Calculated properties

Compound; Space group; Theory; Result
gold(I) phosphide; Pmmn; r2SCAN; "average atomic basin volume of gold from Bader analysis 19.5 Å^3; average atomic basin volume of phosphorus from Bader analysis 15.4 Å^3"
PtAuSb4; P21/c; r2SCAN; "average atomic basin volume of platinum from Bader analysis 23.1 Å^3; average atomic basin volume of gold from Bader analysis 23.7 Å^3; average atomic basin volume of antimony from Bader analysis 24.6 Å^3"
LaRu2Ga5; Immm; r2SCAN; "average atomic basin volume of lanthanum from Bader analysis 23.0 Å^3; average atomic basin volume of ruthenium from Bader analysis 20.5 Å^3; average atomic basin volume of gallium from Bader analysis 16.5 Å^3"
ZrNiIrIn; F-43m; r2SCAN; "average atomic basin volume of zirconium from Bader analysis 12.9 Å^3; average atomic basin volume of nickel from Bader analysis 14.3 Å^3; average atomic basin volume of iridium from Bader analysis 22.9 Å^3; average atomic basin volume of indium from Bader analysis 15.9 Å^3"
Ba5AgZn2; I4/mcm; r2SCAN; "average atomic basin volume of barium from Bader analysis 38.6 Å^3; average atomic basin volume of silver from Bader analysis 53.1 Å^3; average atomic basin volume of zinc from Bader analysis 39.0 Å^3"
La2YAl2; Immm; r2SCAN; "average atomic basin volume of lanthanum from Bader analysis 26.9 Å^3; average atomic basin volume of yttrium from Bader analysis 22.5 Å^3; average atomic basin volume of aluminum from Bader analysis 33.0 Å^3"
Rh5PdIn6; Cmmm; r2SCAN; "average atomic basin volume of rhodium from Bader analysis 18.2 Å^3; average atomic basin volume of palladium from Bader analysis 17.6 Å^3; average atomic basin volume of indium from Bader analysis 15.1 Å^3"
Ca3ZnAl4O10; Pca21; r2SCAN; "average atomic basin volume of calcium from Bader analysis 12.4 Å^3; average atomic basin volume of zinc from Bader analysis 10.8 Å^3; average atomic basin volume of aluminum from Bader analysis 3.5 Å^3; average atomic basin volume of oxygen from Bader analysis 16.7 Å^3"
SrGeBi; Cmcm; r2SCAN+rVV10; "average atomic basin volume of strontium from Bader analysis 20.7 Å^3; average atomic basin volume of germanium from Bader analysis 30.5 Å^3; average atomic basin volume of bismuth from Bader analysis 37.9 Å^3"
Y2Cr4Ga3N3; C2/c; r2SCAN; "average atomic basin volume of yttrium from Bader analysis 13.8 Å^3; average atomic basin volume of chromium from Bader analysis 10.9 Å^3; average atomic basin volume of gallium from Bader analysis 19.4 Å^3; average atomic basin volume of nitrogen from Bader analysis 11.6 Å^3"
Rh2Pt2Cu; C2/m; r2SCAN; "average atomic basin volume of rhodium from Bader analysis 13.8 Å^3; average atomic basin volume of platinum from Bader analysis 16.0 Å^3; average atomic basin volume of copper from Bader analysis 10.2 Å^3"
Sc4Cu3Au; Pmmm; r2SCAN; "average atomic basin volume of scandium from Bader analysis 11.5 Å^3; average atomic basin volume of copper from Bader analysis 22.4 Å^3; average atomic basin volume of gold from Bader analysis 28.0 Å^3"
La7Pd17P12; C2/m; r2SCAN; "average atomic basin volume of lanthanum from Bader analysis 20.3 Å^3; average atomic basin volume of palladium from Bader analysis 17.3 Å^3; average atomic basin volume of phosphorus from Bader analysis 17.2 Å^3"
Zn2In; P63/mmc; r2SCAN; "average atomic basin volume of zinc from Bader analysis 16.2 Å^3; average atomic basin volume of indium from Bader analysis 22.9 Å^3"
Zr3NiRhPdAl3; P-6; r2SCAN; "average atomic basin volume of zirconium from Bader analysis 14.2 Å^3; average atomic basin volume of nickel from Bader analysis 24.6 Å^3; average atomic basin volume of rhodium from Bader analysis 25.4 Å^3; average atomic basin volume of palladium from Bader analysis 25.4 Å^3; average atomic basin volume of aluminum from Bader analysis 11.4 Å^3"
LiTlTeSe3; Cmcm; r2SCAN+rVV10; "average atomic basin volume of lithium from Bader analysis 3.6 Å^3; average atomic basin volume of thallium from Bader analysis 29.8 Å^3; average atomic basin volume of tellurium from Bader analysis 22.8 Å^3; average atomic basin volume of selenium from Bader analysis 31.2 Å^3"
Mg8NiRh2; C2/m; r2SCAN; "average atomic basin volume of magnesium from Bader analysis 7.1 Å^3; average atomic basin volume of nickel from Bader analysis 42.5 Å^3; average atomic basin volume of rhodium from Bader analysis 45.4 Å^3"
Sr2ZnSn3; Pmm2; r2SCAN; "average atomic basin volume of strontium from Bader analysis 21.9 Å^3; average atomic basin volume of zinc from Bader analysis 25.2 Å^3; average atomic basin volume of tin from Bader analysis 37.9 Å^3"
Y3Ir2Ge2; Pbcm; r2SCAN; "average atomic basin volume of yttrium from Bader analysis 16.1 Å^3; average atomic basin volume of iridium from Bader analysis 26.7 Å^3; average atomic basin volume of germanium from Bader analysis 22.5 Å^3"
La2IrPd3Ga4; P-4m2; r2SCAN; "average atomic basin volume of lanthanum from Bader analysis 21.6 Å^3; average atomic basin volume of iridium from Bader analysis 23.4 Å^3; average atomic basin volume of palladium from Bader analysis 21.6 Å^3; average atomic basin volume of gallium from Bader analysis 15.5 Å^3"
manganese disulfate; C2/m; r2SCAN+U+rVV10; "average atomic basin volume of manganese from Bader analysis 7.2 Å^3; average atomic basin volume of sulfur from Bader analysis 3.6 Å^3; average atomic basin volume of oxygen from Bader analysis 15.0 Å^3"
CaEu2I6; P-31m; r2SCAN+rVV10; "average atomic basin volume of calcium from Bader analysis 15.0 Å^3; average atomic basin volume of europium from Bader analysis 22.1 Å^3; average atomic basin volume of iodine from Bader analysis 53.7 Å^3"
K2AgFeCl6; P2_1/c; r2SCAN+U+rVV10; "average atomic basin volume of potassium from Bader analysis 20.7 Å^3; average atomic basin volume of silver from Bader analysis 18.3 Å^3; average atomic basin volume of iron from Bader analysis 9.3 Å^3; average atomic basin volume of chlorine from Bader analysis 29.2 Å^3"
CaMo2O4; Cm; r2SCAN+U; "average atomic basin volume of calcium from Bader analysis 11.8 Å^3; average atomic basin volume of molybdenum from Bader analysis 12.7 Å^3; average atomic basin volume of oxygen from Bader analysis 13.0 Å^3"
Pa2S3; Pnma; r2SCAN; "average atomic basin volume of protactinium from Bader analysis 20.4 Å^3; average atomic basin volume of sulfur from Bader analysis 22.3 Å^3"
ScZrCu; Fmmm; r2SCAN; "average atomic basin volume of scandium from Bader analysis 12.8 Å^3; average atomic basin volume of zirconium from Bader analysis 23.6 Å^3; average atomic basin volume of copper from Bader analysis 21.0 Å^3"
Sr2IrAgC; P4/mmm; r2SCAN; "average atomic basin volume of strontium from Bader analysis 19.3 Å^3; average atomic basin volume of iridium from Bader analysis 30.2 Å^3; average atomic basin volume of silver from Bader analysis 34.3 Å^3; average atomic basin volume of carbon from Bader analysis 13.9 Å^3"
Ti3Rh4Ga; Pmma; r2SCAN; "average atomic basin volume of titanium from Bader analysis 9.3 Å^3; average atomic basin volume of rhodium from Bader analysis 18.7 Å^3; average atomic basin volume of gallium from Bader analysis 12.6 Å^3"
Sr3Ce2ZrN6; C2/m; r2SCAN; "average atomic basin volume of strontium from Bader analysis 17.1 Å^3; average atomic basin volume of cerium from Bader analysis 16.8 Å^3; average atomic basin volume of zirconium from Bader analysis 11.8 Å^3; average atomic basin volume of nitrogen from Bader analysis 16.3 Å^3"
Y2Ir2Ge; C2/c; r2SCAN; "average atomic basin volume of yttrium from Bader analysis 15.2 Å^3; average atomic basin volume of iridium from Bader analysis 25.2 Å^3; average atomic basin volume of germanium from Bader analysis 19.6 Å^3"
BaFe(SeO4)2; P-1; r2SCAN+U; "average atomic basin volume of barium from Bader analysis 24.2 Å^3; average atomic basin volume of iron from Bader analysis 9.6 Å^3; average atomic basin volume of selenium from Bader analysis 8.2 Å^3; average atomic basin volume of oxygen from Bader analysis 14.7 Å^3"
Sr2HfO4; P4_2/ncm; r2SCAN; "average atomic basin volume of strontium from Bader analysis 17.4 Å^3; average atomic basin volume of hafnium from Bader analysis 9.7 Å^3; average atomic basin volume of oxygen from Bader analysis 15.5 Å^3"